Relaxed structures from a DFT study of these cases:
- the reaction Al(N2H4)* + N2H4(g) → Al(N2H4)2* at the added Al atom (originally bonded to 5 F) on α-AlF3(01-12) with one added AlF3 unit
- the reaction Al(N2H4)2* + 3 F* → AlF3(N2H4)2(g) at the added Al atom (originally bonded to 5 F) on α-AlF3(01-12) with one added AlF3 unit
- the reaction Al* + 3 F* → AlF3(g) at the added Al atom (originally bonded to 5 F) on α-AlF3(01-12) with one added AlF3 unit
- the reaction Al* + 3 F* + 2 N2H4(g) → AlF3(N2H4)2(g) at the added Al atom (originally bonded to 5 F) on α-AlF3(01-12) with one added AlF3 unit
- the etch reaction AlF3(s) + 2 N2H4(g) → AlF3(N2H4)2(g) of bulk AlF3 (R-3c)
- the added Al atom (originally bonded to 5 F) carrying 1 N2H4 on α-AlF3(01-12) with one added AlF3 unit
- the added Al atom (originally bonded to 5 F) carrying 2 N2H4 on α-AlF3(01-12) with one added AlF3 unit

They can include metastable forms and reference structures, such as a clean host or a free molecule. Learned potentials proposed many of the starting structures, and made any amorphous part.

A slab (Al49F147H8N4), relaxed in r2SCAN+rVV10 with the first 56 atoms held:
208
Lattice="13.872 0 0 0.5614 13.8607 0 0 0 32.5" pbc="T T F"
F 6.68 0.451 6
F 13.616 0.451 6.001
F 3.353 3.916 6
F 10.285 3.914 6.001
F 6.958 7.379 6.001
F 13.898 7.383 6
F 3.633 10.847 6
F 10.57 10.849 6.001
F 1.965 0.369 7.363
F 8.901 0.369 7.363
F 3.991 1.794 7.396
F 10.927 1.794 7.397
F 5.574 3.834 7.363
F 12.509 3.834 7.362
F 0.663 5.26 7.395
F 7.6 5.259 7.396
F 2.246 7.3 7.363
F 9.181 7.299 7.362
F 4.272 8.725 7.396
F 11.207 8.725 7.395
F 5.854 10.765 7.363
F 12.791 10.765 7.363
F 0.944 12.19 7.396
F 7.88 12.19 7.396
Al 0.153 0.141 7.579
Al 7.089 0.141 7.579
Al 3.762 3.606 7.579
Al 10.697 3.606 7.58
Al 0.434 7.072 7.579
Al 7.37 7.071 7.579
Al 4.042 10.536 7.579
Al 10.978 10.537 7.579
Al 3.605 0.18 7.966
Al 10.541 0.18 7.967
Al 0.277 3.646 7.966
Al 7.214 3.645 7.967
Al 3.886 7.111 7.966
Al 10.822 7.111 7.965
Al 0.559 10.576 7.966
Al 7.494 10.576 7.966
F 6.93 1.913 8.076
F 13.866 1.913 8.076
F 2.002 3.298 8.083
F 8.938 3.297 8.086
F 3.603 5.378 8.076
F 10.539 5.378 8.075
F 5.611 6.763 8.085
F 12.546 6.763 8.082
F 7.211 8.843 8.075
F 14.147 8.843 8.077
F 2.283 10.227 8.084
F 9.219 10.228 8.083
F 3.883 12.308 8.076
F 10.819 12.308 8.077
F 5.891 13.693 8.084
F 12.827 13.693 8.084
F 11.075 3.343 9.421
F 0.804 6.802 9.42
F 7.75 6.806 9.423
F 4.407 10.264 9.432
F 11.349 10.272 9.422
F 8.053 13.724 9.41
F 4.111 3.367 9.476
F 1.079 13.752 9.452
F 3.262 0.626 9.59
F 10.246 0.609 9.619
F 6.914 4.07 9.618
F 13.868 4.059 9.622
F 3.57 7.506 9.62
F 10.504 7.54 9.613
F 7.186 11.006 9.612
F 14.113 11.004 9.61
F 5.475 0.597 10.795
F 4.555 12.394 10.839
F 12.404 0.606 10.934
F 0.675 2.013 10.943
F 7.632 2.013 10.871
F 9.073 4.076 10.885
F 11.208 5.492 10.883
F 5.735 7.521 10.873
F 12.663 7.541 10.886
F 0.931 8.94 10.87
F 7.892 8.948 10.885
F 2.402 10.981 10.916
F 9.344 11.008 10.88
F 11.491 12.416 10.887
F 2.137 4.065 10.994
F 4.277 5.47 10.953
Al 7.216 0.281 11.115
Al 10.817 3.747 11.136
Al 0.546 7.204 11.135
Al 7.481 7.206 11.137
Al 11.089 10.679 11.136
Al 0.286 0.271 11.203
Al 4.163 10.659 11.169
Al 3.755 0.272 11.265
Al 3.894 3.734 11.26
Al 10.949 7.22 11.348
Al 0.68 10.669 11.333
Al 7.631 10.679 11.343
Al 10.684 0.288 11.354
Al 0.411 3.748 11.365
Al 7.361 3.743 11.358
Al 4.019 7.199 11.359
F 3.506 2.01 11.62
F 10.421 2.05 11.619
F 5.632 3.386 11.617
F 12.524 3.422 11.592
F 7.106 5.508 11.62
F 14.012 5.517 11.604
F 2.256 6.887 11.618
F 9.199 6.892 11.617
F 3.768 8.956 11.6
F 10.692 8.984 11.614
F 5.895 10.337 11.6
F 12.794 10.349 11.595
F 7.382 12.446 11.612
F 14.311 12.423 11.619
F 2.58 13.789 11.604
F 9.489 13.815 11.609
F 6.899 0.746 12.857
F 10.548 4.221 12.882
F 7.167 7.685 12.875
F 14.11 7.65 12.885
F 3.908 11.07 12.904
F 10.793 11.141 12.892
F 4.823 13.827 12.929
F 0.031 0.677 12.959
F 3.686 4.13 13.016
F 11.057 0.002 13.073
F 0.688 3.53 13.097
F 7.781 3.465 13.07
F 4.406 6.963 13.078
F 11.325 6.964 13.076
F 0.971 10.338 13.053
F 8.052 10.426 13.07
F 2.195 0.718 14.328
F 4.331 2.067 14.338
F 6.029 11.103 14.343
F 1.217 12.472 14.318
F 9.069 0.677 14.404
F 11.228 2.156 14.394
F 5.791 4.149 14.402
F 7.906 5.632 14.398
F 9.311 7.62 14.436
F 4.608 9.061 14.387
F 11.44 9.098 14.432
Al 7.335 0.448 14.498
Al 10.906 3.889 14.536
Al 0.631 7.352 14.536
Al 7.572 7.353 14.518
F 2.371 7.604 14.458
Al 11.155 10.831 14.548
F 8.191 12.564 14.47
Al 3.946 0.39 14.637
F 12.642 4.141 14.611
F 0.906 5.619 14.564
Al 4.287 10.796 14.64
F 12.908 11.04 14.572
Al 0.44 0.349 14.67
Al 4.065 3.846 14.824
Al 10.842 0.416 14.893
Al 0.556 3.835 14.927
Al 7.488 3.886 14.917
Al 4.16 7.348 14.9
Al 11.065 7.341 14.91
F 2.578 10.404 14.94
Al 0.822 10.771 14.851
Al 7.739 10.813 14.882
F 4.03 12.552 14.855
F 2.298 3.496 14.981
F 12.604 0.042 15.084
F 5.693 0.06 15.055
F 0.205 2.055 15.104
F 7.172 2.064 15.148
F 9.296 3.532 15.094
F 3.809 5.613 15.128
F 10.729 5.55 15.116
F 5.968 7.02 15.132
F 12.86 7.034 15.094
F 7.427 9.017 15.122
F 11.019 12.48 15.137
F 0.466 8.988 15.16
F 9.529 10.511 15.157
F 1.016 -0.001 16.412
F 3.705 0.507 16.446
F 10.55 0.837 16.482
F 4.295 3.424 16.46
F 7.314 4.323 16.512
F 10.804 7.745 16.507
F 3.915 7.904 16.487
F 0.773 11.166 16.501
F 7.33 11.198 16.482
F 0.411 4.077 16.602
N 4.455 10.84 16.674
H 5.398 11.154 16.93
H 4.345 9.875 17.011
H 2.541 11.349 17.076
H 1.367 2.538 17.43
H 2.995 2.582 17.398
N 3.47 11.702 17.352
Al 2.36 0.155 17.503
N 2.198 2.099 17.848
H 3.542 11.517 18.35
F 2.641 13.48 19.044
N 2.291 2.429 19.26
H 1.964 3.383 19.371
H 1.651 1.817 19.752

A slab (Al49F147H8N4), relaxed in r2SCAN+rVV10 with the first 56 atoms held:
208
Lattice="13.872 0 0 0.5614 13.8607 0 0 0 32.5" pbc="T T F"
F 6.68 0.451 6
F 13.616 0.451 6.001
F 3.353 3.916 6
F 10.285 3.914 6.001
F 6.958 7.379 6.001
F 13.898 7.383 6
F 3.633 10.847 6
F 10.57 10.849 6.001
F 1.965 0.369 7.363
F 8.901 0.369 7.363
F 3.991 1.794 7.396
F 10.927 1.794 7.397
F 5.574 3.834 7.363
F 12.509 3.834 7.362
F 0.663 5.26 7.395
F 7.6 5.259 7.396
F 2.246 7.3 7.363
F 9.181 7.299 7.362
F 4.272 8.725 7.396
F 11.207 8.725 7.395
F 5.854 10.765 7.363
F 12.791 10.765 7.363
F 0.944 12.19 7.396
F 7.88 12.19 7.396
Al 0.153 0.141 7.579
Al 7.089 0.141 7.579
Al 3.762 3.606 7.579
Al 10.697 3.606 7.58
Al 0.434 7.072 7.579
Al 7.37 7.071 7.579
Al 4.042 10.536 7.579
Al 10.978 10.537 7.579
Al 3.605 0.18 7.966
Al 10.541 0.18 7.967
Al 0.277 3.646 7.966
Al 7.214 3.645 7.967
Al 3.886 7.111 7.966
Al 10.822 7.111 7.965
Al 0.559 10.576 7.966
Al 7.494 10.576 7.966
F 6.93 1.913 8.076
F 13.866 1.913 8.076
F 2.002 3.298 8.083
F 8.938 3.297 8.086
F 3.603 5.378 8.076
F 10.539 5.378 8.075
F 5.611 6.763 8.085
F 12.546 6.763 8.082
F 7.211 8.843 8.075
F 14.147 8.843 8.077
F 2.283 10.227 8.084
F 9.219 10.228 8.083
F 3.883 12.308 8.076
F 10.819 12.308 8.077
F 5.891 13.693 8.084
F 12.827 13.693 8.084
F 11.074 3.343 9.421
F 0.804 6.802 9.42
F 7.75 6.807 9.423
F 4.407 10.265 9.432
F 11.349 10.271 9.421
F 8.053 13.724 9.41
F 4.111 3.367 9.476
F 1.079 13.752 9.452
F 3.262 0.626 9.59
F 10.245 0.609 9.619
F 6.914 4.07 9.618
F 13.867 4.059 9.622
F 3.569 7.506 9.62
F 10.504 7.54 9.613
F 7.186 11.006 9.612
F 14.113 11.004 9.61
F 5.474 0.598 10.796
F 4.555 12.394 10.84
F 12.404 0.607 10.934
F 0.674 2.013 10.942
F 7.631 2.013 10.871
F 9.073 4.076 10.885
F 11.208 5.492 10.882
F 5.734 7.521 10.873
F 12.663 7.541 10.886
F 0.931 8.94 10.87
F 7.892 8.948 10.885
F 2.402 10.981 10.917
F 9.343 11.007 10.879
F 11.491 12.416 10.886
F 2.136 4.066 10.994
F 4.277 5.47 10.953
Al 7.216 0.281 11.115
Al 10.817 3.748 11.137
Al 0.546 7.204 11.135
Al 7.481 7.206 11.137
Al 11.089 10.679 11.135
Al 0.286 0.271 11.203
Al 4.162 10.659 11.17
Al 3.755 0.272 11.266
Al 3.894 3.735 11.26
Al 10.949 7.22 11.348
Al 0.68 10.67 11.333
Al 7.63 10.679 11.343
Al 10.684 0.288 11.354
Al 0.411 3.748 11.364
Al 7.361 3.742 11.358
Al 4.018 7.199 11.359
F 3.506 2.01 11.62
F 10.421 2.05 11.62
F 5.631 3.386 11.616
F 12.524 3.422 11.592
F 7.106 5.508 11.62
F 14.012 5.517 11.604
F 2.256 6.888 11.618
F 9.199 6.892 11.616
F 3.768 8.956 11.6
F 10.692 8.984 11.614
F 5.894 10.337 11.6
F 12.794 10.349 11.595
F 7.382 12.446 11.611
F 14.311 12.423 11.619
F 2.58 13.789 11.604
F 9.489 13.815 11.608
F 6.899 0.744 12.857
F 10.548 4.222 12.883
F 7.167 7.684 12.874
F 14.109 7.65 12.885
F 3.91 11.069 12.905
F 10.792 11.144 12.89
F 4.822 13.828 12.929
F 0.03 0.678 12.958
F 3.684 4.129 13.016
F 11.057 0.003 13.073
F 0.688 3.53 13.097
F 7.782 3.464 13.07
F 4.406 6.965 13.078
F 11.326 6.961 13.075
F 0.972 10.338 13.053
F 8.05 10.427 13.07
F 2.194 0.718 14.328
F 4.331 2.068 14.34
F 6.029 11.103 14.349
F 1.217 12.473 14.316
F 9.068 0.676 14.403
F 11.227 2.157 14.394
F 5.79 4.149 14.399
F 7.907 5.63 14.399
F 9.311 7.618 14.434
F 4.607 9.061 14.389
F 11.441 9.098 14.423
Al 7.334 0.447 14.499
Al 10.905 3.89 14.537
Al 0.631 7.353 14.536
Al 7.573 7.352 14.517
F 2.371 7.605 14.459
Al 11.156 10.831 14.545
F 8.19 12.563 14.475
Al 3.945 0.39 14.638
F 12.642 4.142 14.611
F 0.906 5.619 14.564
Al 4.287 10.796 14.642
F 12.909 11.04 14.569
Al 0.439 0.35 14.669
Al 4.065 3.846 14.824
Al 10.841 0.416 14.892
Al 0.556 3.836 14.926
Al 7.486 3.885 14.916
Al 4.16 7.347 14.9
Al 11.065 7.343 14.908
F 2.577 10.405 14.942
Al 0.821 10.772 14.85
Al 7.74 10.811 14.883
F 4.029 12.553 14.857
F 2.297 3.496 14.982
F 12.603 0.042 15.083
F 5.691 0.059 15.055
F 0.204 2.056 15.104
F 7.172 2.063 15.147
F 9.295 3.533 15.095
F 3.808 5.613 15.125
F 10.73 5.552 15.12
F 5.968 7.018 15.129
F 12.86 7.034 15.095
F 7.427 9.015 15.119
F 11.019 12.479 15.136
F 0.465 8.989 15.161
F 9.531 10.508 15.153
F 1.016 -0.001 16.412
F 3.703 0.51 16.446
F 10.548 0.837 16.481
F 4.297 3.428 16.46
F 7.309 4.319 16.511
F 10.805 7.754 16.504
F 3.917 7.9 16.487
F 0.77 11.168 16.5
F 7.335 11.191 16.486
F 0.411 4.076 16.601
N 4.454 10.839 16.676
H 5.396 11.153 16.933
H 4.343 9.874 17.012
H 2.539 11.349 17.078
H 1.373 2.532 17.397
H 3 2.586 17.423
N 3.469 11.701 17.353
Al 2.358 0.157 17.504
N 2.191 2.1 17.847
H 3.541 11.518 18.352
F 2.644 13.483 19.045
N 2.223 2.441 19.26
H 1.849 3.38 19.354
H 1.595 1.803 19.735

A slab (Al49F147H8N4), relaxed in r2SCAN+rVV10 with the first 56 atoms held:
208
Lattice="13.872 0 0 0.5614 13.8607 0 0 0 32.5" pbc="T T F"
F 6.68 0.451 6
F 13.616 0.451 6.001
F 3.353 3.916 6
F 10.285 3.914 6.001
F 6.958 7.379 6.001
F 13.898 7.383 6
F 3.633 10.847 6
F 10.57 10.849 6.001
F 1.965 0.369 7.363
F 8.901 0.369 7.363
F 3.991 1.794 7.396
F 10.927 1.794 7.397
F 5.574 3.834 7.363
F 12.509 3.834 7.362
F 0.663 5.26 7.395
F 7.6 5.259 7.396
F 2.246 7.3 7.363
F 9.181 7.299 7.362
F 4.272 8.725 7.396
F 11.207 8.725 7.395
F 5.854 10.765 7.363
F 12.791 10.765 7.363
F 0.944 12.19 7.396
F 7.88 12.19 7.396
Al 0.153 0.141 7.579
Al 7.089 0.141 7.579
Al 3.762 3.606 7.579
Al 10.697 3.606 7.58
Al 0.434 7.072 7.579
Al 7.37 7.071 7.579
Al 4.042 10.536 7.579
Al 10.978 10.537 7.579
Al 3.605 0.18 7.966
Al 10.541 0.18 7.967
Al 0.277 3.646 7.966
Al 7.214 3.645 7.967
Al 3.886 7.111 7.966
Al 10.822 7.111 7.965
Al 0.559 10.576 7.966
Al 7.494 10.576 7.966
F 6.93 1.913 8.076
F 13.866 1.913 8.076
F 2.002 3.298 8.083
F 8.938 3.297 8.086
F 3.603 5.378 8.076
F 10.539 5.378 8.075
F 5.611 6.763 8.085
F 12.546 6.763 8.082
F 7.211 8.843 8.075
F 14.147 8.843 8.077
F 2.283 10.227 8.084
F 9.219 10.228 8.083
F 3.883 12.308 8.076
F 10.819 12.308 8.077
F 5.891 13.693 8.084
F 12.827 13.693 8.084
F 4.137 3.349 9.43
F 11.072 3.346 9.428
F 0.807 6.797 9.419
F 7.747 6.804 9.425
F 4.406 10.273 9.442
F 11.347 10.271 9.422
F 8.05 13.73 9.412
F 1.074 13.761 9.461
F 3.273 0.625 9.593
F 10.249 0.607 9.62
F 6.905 4.07 9.618
F 13.845 4.051 9.621
F 3.571 7.516 9.618
F 10.505 7.533 9.615
F 7.188 11.002 9.614
F 14.117 10.999 9.61
F 5.475 0.609 10.798
F 12.401 0.608 10.94
F 7.616 2.021 10.882
F 2.132 4.069 10.909
F 9.065 4.072 10.895
F 4.28 5.475 10.904
F 11.206 5.487 10.891
F 5.734 7.518 10.885
F 12.666 7.534 10.888
F 0.937 8.934 10.864
F 7.892 8.944 10.89
F 2.409 10.979 10.92
F 9.342 11.002 10.881
F 4.565 12.401 10.88
F 11.49 12.414 10.89
F 0.674 2.015 10.954
Al 7.215 0.279 11.121
Al 10.817 3.744 11.146
Al 0.548 7.203 11.133
Al 7.485 7.208 11.139
Al 11.09 10.677 11.139
Al 0.282 0.27 11.23
Al 3.883 3.74 11.155
Al 4.164 10.661 11.188
Al 3.755 0.281 11.279
Al 0.685 10.667 11.334
Al 7.631 10.678 11.349
Al 10.687 0.285 11.362
Al 0.411 3.745 11.362
Al 7.353 3.746 11.355
Al 4.018 7.202 11.359
Al 10.952 7.217 11.352
F 3.502 2.042 11.597
F 10.42 2.05 11.622
F 5.605 3.414 11.617
F 12.527 3.428 11.62
F 7.1 5.508 11.621
F 14.021 5.512 11.599
F 2.263 6.874 11.615
F 9.199 6.886 11.618
F 3.77 8.948 11.614
F 10.693 8.978 11.614
F 5.897 10.329 11.601
F 12.796 10.341 11.592
F 7.379 12.445 11.612
F 14.311 12.416 11.615
F 2.585 13.793 11.598
F 9.488 13.818 11.604
F 4.285 0.069 12.947
F 6.911 0.745 12.862
F 3.606 4.193 12.91
F 10.522 4.216 12.89
F 14.123 7.641 12.884
F 7.163 7.668 12.88
F 3.918 11.044 12.925
F 10.783 11.136 12.889
F 13.894 0.667 12.973
F 0.993 10.323 13.041
F 11.049 0.004 13.081
F 0.771 3.549 13.09
F 7.732 3.483 13.085
F 4.387 6.927 13.093
F 11.332 6.955 13.078
F 8.036 10.419 13.075
F 2.203 0.775 14.178
F 1.224 12.469 14.29
F 9.059 0.656 14.426
F 11.212 2.161 14.402
F 7.879 5.614 14.441
F 9.31 7.588 14.418
F 4.592 9.055 14.431
F 11.441 9.089 14.432
F 6.022 11.083 14.384
Al 7.324 0.431 14.511
F 4.323 2.169 14.484
Al 10.907 3.886 14.541
F 5.729 4.144 14.455
F 0.915 5.615 14.534
Al 7.574 7.349 14.524
Al 0.627 7.351 14.541
F 2.382 7.566 14.491
Al 11.162 10.829 14.545
F 12.909 11.034 14.499
F 8.164 12.551 14.476
Al 3.99 3.909 14.579
F 12.648 4.144 14.552
Al 0.495 0.349 14.719
Al 3.89 0.415 14.669
Al 4.274 10.81 14.688
Al 0.818 10.789 14.838
F 4.016 12.562 14.825
Al 10.862 0.406 14.914
Al 0.549 3.841 14.927
Al 7.489 3.868 14.927
Al 11.067 7.339 14.914
Al 4.162 7.356 14.924
Al 7.738 10.802 14.9
F 2.57 10.398 14.958
F 5.67 0.096 15.051
F 12.623 0.067 15.094
F 0.232 2.089 15.075
F 7.164 2.067 15.135
F 9.283 3.548 15.114
F 2.353 3.55 15.063
F 10.74 5.542 15.128
F 5.96 7.005 15.125
F 12.861 7.023 15.104
F 0.467 8.984 15.137
F 7.432 8.998 15.128
F 9.533 10.504 15.139
F 11.037 12.471 15.148
F 3.842 5.556 15.193
F 1.161 0.051 16.332
F 3.585 0.602 16.357
F 10.537 0.849 16.487
F 7.202 4.263 16.521
F 10.772 7.748 16.502
F 3.922 7.825 16.527
F 0.703 11.156 16.476
F 7.367 11.163 16.505
F 0.4 4.13 16.581
N 4.428 10.893 16.723
H 5.344 11.27 16.989
H 4.381 9.938 17.093
H 2.476 11.362 17.087
N 3.396 11.71 17.387
H 1.415 2.481 17.495
Al 2.487 0.042 17.737
N 3.349 2.844 17.855
N 2.151 2.041 18.049
H 4.106 2.284 18.242
H 3.267 3.681 18.425
H 3.451 11.518 18.386
F 3.869 0.074 18.735
F 1.873 13.314 18.787
H 1.839 2.082 19.019

A slab (Al49F147H8N4), relaxed in r2SCAN+rVV10 with the first 56 atoms held:
208
Lattice="13.872 0 0 0.5614 13.8607 0 0 0 32.5" pbc="T T F"
F 6.68 0.451 6
F 13.616 0.451 6.001
F 3.353 3.916 6
F 10.285 3.914 6.001
F 6.958 7.379 6.001
F 13.898 7.383 6
F 3.633 10.847 6
F 10.57 10.849 6.001
F 1.965 0.369 7.363
F 8.901 0.369 7.363
F 3.991 1.794 7.396
F 10.927 1.794 7.397
F 5.574 3.834 7.363
F 12.509 3.834 7.362
F 0.663 5.26 7.395
F 7.6 5.259 7.396
F 2.246 7.3 7.363
F 9.181 7.299 7.362
F 4.272 8.725 7.396
F 11.207 8.725 7.395
F 5.854 10.765 7.363
F 12.791 10.765 7.363
F 0.944 12.19 7.396
F 7.88 12.19 7.396
Al 0.153 0.141 7.579
Al 7.089 0.141 7.579
Al 3.762 3.606 7.579
Al 10.697 3.606 7.58
Al 0.434 7.072 7.579
Al 7.37 7.071 7.579
Al 4.042 10.536 7.579
Al 10.978 10.537 7.579
Al 3.605 0.18 7.966
Al 10.541 0.18 7.967
Al 0.277 3.646 7.966
Al 7.214 3.645 7.967
Al 3.886 7.111 7.966
Al 10.822 7.111 7.965
Al 0.559 10.576 7.966
Al 7.494 10.576 7.966
F 6.93 1.913 8.076
F 13.866 1.913 8.076
F 2.002 3.298 8.083
F 8.938 3.297 8.086
F 3.603 5.378 8.076
F 10.539 5.378 8.075
F 5.611 6.763 8.085
F 12.546 6.763 8.082
F 7.211 8.843 8.075
F 14.147 8.843 8.077
F 2.283 10.227 8.084
F 9.219 10.228 8.083
F 3.883 12.308 8.076
F 10.819 12.308 8.077
F 5.891 13.693 8.084
F 12.827 13.693 8.084
F 4.143 3.341 9.418
F 11.075 3.346 9.429
F 0.808 6.793 9.418
F 7.749 6.803 9.423
F 4.407 10.278 9.445
F 11.347 10.271 9.421
F 8.044 13.734 9.416
F 1.074 13.761 9.462
F 3.281 0.616 9.601
F 10.246 0.607 9.62
F 13.839 4.046 9.622
F 6.903 4.071 9.616
F 3.57 7.526 9.615
F 10.507 7.532 9.615
F 7.186 11.003 9.613
F 14.118 10.999 9.609
F 5.471 0.61 10.818
F 12.398 0.607 10.942
F 7.608 2.022 10.886
F 2.128 4.065 10.884
F 9.068 4.073 10.89
F 4.279 5.477 10.882
F 11.209 5.486 10.892
F 5.736 7.52 10.878
F 12.669 7.53 10.888
F 0.938 8.93 10.859
F 7.895 8.946 10.883
F 2.41 10.979 10.921
F 9.342 11.004 10.877
F 4.569 12.405 10.895
F 11.488 12.415 10.891
F 0.674 2.013 10.957
Al 7.211 0.279 11.129
Al 3.88 3.742 11.13
Al 10.819 3.744 11.148
Al 0.552 7.199 11.132
Al 7.488 7.21 11.135
Al 11.09 10.677 11.139
Al 0.279 0.267 11.229
Al 4.165 10.665 11.194
Al 3.753 0.282 11.302
Al 7.354 3.749 11.349
Al 4.021 7.205 11.35
Al 0.685 10.664 11.332
Al 7.632 10.679 11.348
Al 10.683 0.285 11.363
Al 0.414 3.741 11.364
Al 10.954 7.216 11.352
F 3.5 2.049 11.595
F 10.42 2.052 11.621
F 5.599 3.424 11.615
F 12.531 3.428 11.629
F 7.101 5.51 11.618
F 14.029 5.506 11.602
F 2.268 6.872 11.609
F 9.201 6.885 11.616
F 3.773 8.951 11.62
F 10.694 8.977 11.612
F 5.898 10.328 11.603
F 12.795 10.34 11.587
F 7.379 12.445 11.614
F 14.31 12.413 11.613
F 2.582 13.795 11.605
F 9.484 13.822 11.607
F 6.901 0.741 12.875
F 3.568 4.208 12.875
F 10.528 4.216 12.894
F 14.13 7.628 12.883
F 7.169 7.675 12.873
F 3.919 11.066 12.929
F 10.782 11.135 12.886
F 4.267 0.089 12.985
F 13.887 0.669 12.971
F 0.993 10.307 13.033
F 11.032 0.006 13.083
F 0.79 3.545 13.099
F 7.752 3.479 13.071
F 4.398 6.913 13.079
F 11.335 6.955 13.076
F 8.044 10.421 13.071
F 2.191 0.762 14.192
F 1.215 12.456 14.261
F 11.199 2.159 14.403
F 5.736 4.159 14.365
F 7.893 5.62 14.413
F 9.319 7.594 14.42
F 4.595 9.05 14.396
F 11.443 9.089 14.431
F 6.026 11.082 14.368
Al 7.303 0.439 14.529
F 9.043 0.655 14.451
F 4.323 2.188 14.506
Al 4.005 3.931 14.515
Al 10.91 3.885 14.546
F 0.926 5.602 14.55
Al 0.637 7.34 14.54
Al 7.584 7.354 14.516
F 2.392 7.552 14.477
Al 11.164 10.828 14.543
F 12.909 11.031 14.482
F 8.14 12.56 14.481
F 12.657 4.125 14.573
Al 0.482 0.327 14.711
Al 3.868 0.43 14.731
Al 4.281 10.808 14.686
Al 0.818 10.778 14.828
Al 10.849 0.405 14.918
Al 0.565 3.827 14.942
Al 7.489 3.882 14.899
Al 11.077 7.34 14.914
Al 4.176 7.36 14.905
F 2.574 10.398 14.943
Al 7.738 10.804 14.897
F 4.039 12.568 14.883
F 5.651 0.125 15.106
F 12.612 0.065 15.082
F 0.254 2.073 15.088
F 7.154 2.087 15.123
F 2.396 3.561 15.104
F 9.279 3.562 15.12
F 10.75 5.543 15.126
F 5.971 7.005 15.111
F 12.869 7.014 15.096
F 0.476 8.973 15.128
F 7.435 9 15.122
F 9.532 10.509 15.134
F 11.036 12.469 15.149
F 3.867 5.554 15.177
F 1.669 13.833 16.326
F 3.471 0.693 16.405
F 10.548 0.852 16.494
F 7.14 4.295 16.474
F 10.787 7.746 16.503
F 3.938 7.824 16.508
F 0.691 11.137 16.461
F 7.363 11.16 16.501
F 0.431 4.102 16.598
N 4.456 10.806 16.698
H 4.412 9.839 17.039
H 5.37 11.181 16.974
H 2.503 11.228 17.107
N 3.421 11.6 17.376
H 1.222 2.274 17.552
Al 2.93 13.779 17.774
N 1.705 1.754 18.285
H 2.753 3.47 18.328
H 3.505 11.428 18.377
F 1.8 12.966 18.729
F 4.315 13.835 18.751
H 3.571 2.138 18.871
N 2.687 2.637 18.9
H 0.995 1.579 18.994
